Calculated properties

Ni (nickel) (space group Fm-3m, No. 225), C–vacancy complex, FM order, CN(C–Ni) = 6
functional: RPBE
Bader charge of C: -0.82 e
Bader volume of C: 7.4 Å³
magnetic moment of C: 0.02 μB
change in total magnetic moment from the perfect crystal: -3.2 μB

amorphous InGaZnO4 with a low mass density of 5.53 g cm⁻³, In atom (bonded to 6 O; 2.90 Å from the defect) at an O vacancy holding two H (charge +2; as one H on metal and a hydroxyl; the missing O was bonded to 2 In, 1 Ga and 1 Zn; nearest metals Ga at 1.7 Å, Zn at 2.0 Å, In at 2.6 Å, In at 2.9 Å and Ga at 3.1 Å)
functional: HSE06 on r2SCAN geometries
remark: such values missed their lab check, which had only other elements; a learned potential made the glass
quadrupole coupling C_Q of ¹¹⁵In: -209 MHz

amorphous In-Ga-Zn oxide (In:Ga:Zn = 1:4:1), O atom (bonded to 2 Ga and 2 Zn; 3.36 Å from the defect) at interstitial H (charge -1; as H on metal; nearest metals In at 1.9 Å, In at 2.0 Å, Zn at 2.8 Å, In at 2.9 Å and Ga at 3.2 Å)
functional: r²SCAN
remark: such values missed their lab check; a learned potential made the glass; usually not the lowest form at this charge
quadrupole coupling C_Q of ¹⁷O: -2.18 MHz
field-gradient asymmetry η: 0.39

the gas-phase reaction Al2(N(CH3)2)6 → 2 Al(N(CH3)2)3
functional: r2SCAN-D4//PBE0-D3(BJ)
remark: not checked against measurements
dissociation enthalpy at 298 K: 194.8 kJ/mol

the product complex of the gas-phase silylation Ru(EtCp)(dmpd) + SiH4 → Ru(EtCp)(SiH3) + Hdmpd, singlet; Hdmpd: 2,4-dimethyl-1,3-pentadiene, dmpd: 2,4-dimethylpentadienyl
functional: r2SCAN-D4//ωB97X-D3(BJ)
remark: not checked against measurements
enthalpy at 298 K relative to the separated reactants: -67.7 kJ/mol

In–O bond cleavage in In(OH)2(H2O)-OIn(OH)2(H2O) (a cluster model of In2O3) by HF2⁻ in aqueous solution, 1 M etchant, 3 more waters treated explicitly, bond from the metal to the incoming group forms first
functional: ωB97M-V/SMD//B3LYP-D4
remark: this method missed its lab check; the metal has fewer neighbors than in many solids, so may react far more easily than its film; the metal may hold too few waters; ωB97M-V's barriers on metals are below measured ones; forms with a further bridge, which can be much lower, were left out
Gibbs energy barrier at 25 °C (largest rise from the reactants or any minimum reached first): 35.0 kJ/mol
log10 of the Eyring rate per bond in s⁻¹ (25 °C, 1 mol/L of etchant): 6.7

amorphous In-Ga-Zn oxide (In:Ga:Zn = 1:1:4), O vacancy (charge +1; the missing O was bonded to 1 Ga and 2 Zn; nearest metals Ga at 1.7 Å, Zn at 1.9 Å, Zn at 2.8 Å, Ga at 3.3 Å and Zn at 3.4 Å)
functional: HSE06 on r2SCAN geometries
remark: not checked against measurements; a learned potential made the glass; this form is never the stable one in HSE06
standard deviation of the whole ESR pattern from In, Ga and H hyperfine splittings: 52.3 mT
standard deviation of the whole ESR pattern from In, Ga and H hyperfine splittings (without the nucleus that adds most): 1.2 mT
participation ratio of the spin (as a share of a cell of about 160 atoms): 0.042

La(iPrCp)3 adsorbed on α-cristobalite SiO2(101) with 4.9 single silanols per nm², coverage 0.61 per nm², intact
functional: r2SCAN+rVV10
shortest bond from adsorbate La to surface O: 2.68 Å
largest change in La-C bond length on adsorption: 0.138 Å
largest change in C-C bond length on adsorption: 0.011 Å

Ir (space group Fm-3m), in compression along [110], other stresses relaxed
functional: r²SCAN
strain energy (at 0.8% compressive strain): 1.8 meV/atom
strain energy (at 2% compressive strain): 11.7 meV/atom
strain energy (at 4% compressive strain): 50.8 meV/atom
strain energy (at 6% compressive strain): 123.3 meV/atom
strain energy (at 8% compressive strain): 235.3 meV/atom
strain energy (at 10% compressive strain): 394.0 meV/atom

dissociation of adsorbed CH2C(C)C into adsorbed CHC(C)C and H on Ru(10-15)
functional: r2SCAN+rVV10//rev-vdW-DF2
remark: not checked against measurements
reaction energy (each species adsorbed separately): 0.61 eV

clean (110) surface of Mo, reaction CoCp(CO)2 → Co(C5H5)(CO)* + CO* (dissociative adsorption), 1.12 nm² simulation cell
functional: transition-state theory on rev-vdW-DF2//r2SCAN+rVV10
remark: r2SCAN+rVV10 missed its lab check on barriers
log10 of the rate constant of crossing the barrier in s⁻¹ (from the adsorbed state, 100 °C): 10.2
log10 of the rate constant of crossing the barrier in s⁻¹ (from the adsorbed state, 200 °C): 10.9
log10 of the rate constant of crossing the barrier in s⁻¹ (from the adsorbed state, 300 °C): 11.3
log10 of the rate constant of crossing the barrier in s⁻¹ (from the adsorbed state, 400 °C): 11.7

stepped Si(001)-2x1:H surface, SB steps, no rebonding at the edge, reaction SiHCl(g) + H* → SiH2Cl* (insertion in a surface bond) at a surface Si atom at a step's edge, 4.73 nm² simulation cell
functional: RPBE//r2SCAN+rVV10
remark: not checked against measurements
activation barrier (from the adsorbed state): 0.24 eV
transition-state energy (relative to the separated reactants): 0.11 eV
reverse barrier: 1.64 eV

amorphous 2:1:3 indium-gallium-zinc oxide, O atom (bonded to 1 In, 1 Ga and 2 Zn at 1.90 to 2.61 Å), defect-free, melt-quenched sample 1
functional: LAK on r2SCAN geometries
remark: such values missed their lab check; a learned potential made the glass
quadrupole coupling C_Q of ¹⁷O: -1.78 MHz

amorphous In-Zn oxide (In:Zn = 1:1), In atom (neighbours O at 2.08, 2.15, 2.16 and 2.19 Å; H at 1.85 Å; nearest metal Zn at 2.97 Å; 1.85 Å from the defect) at an O vacancy holding two H (charge +2; as one H on metal and a hydroxyl; the missing O was bonded to 2 In and 1 Zn; nearest metals Zn at 1.9 Å, In at 2.0 Å, In at 2.3 Å, In at 3.2 Å and In at 3.4 Å)
functional: LAK ΔSCF on r2SCAN geometries
remark: not checked against measurements; a learned potential made the glass; without the cell's charged background, about 0.2 eV higher per unit of positive charge
core-level In 3d binding-energy shift (relative to its element's mean in the defect-free film): 0.47 eV

O2* → 2 O* on Cp-precovered Rh(111) (1.9 Cp/nm²), periodic surface cell of 1.57 square nanometres
functional: optB88-vdW//rev-vdW-DF2
remark: not checked against measurements
reaction energy (each species adsorbed separately): -2.52 eV

Al4Ca (space group I4/mmm, No. 139), vacant calcium site (Va_Ca)
functional: PBEsol + dilute-defect thermodynamics with r2SCAN vibrations
remark: the same calculation in r2SCAN missed its lab check on diffusion in compounds
log10 of the equilibrium concentration per lattice site at 400 °C (stoichiometric crystal): -7.9
log10 of the equilibrium concentration per lattice site at 400 °C (0.2 at.% excess Al): -6.1
log10 of the equilibrium concentration per lattice site at 400 °C (0.2 at.% excess Ca): -16.5